{"formula": "rhombohedral Ti4CrFe2Ni", "sg": "R3m", "xc": "DFT (PBE)", "calculated band gap [eV]": 0.00}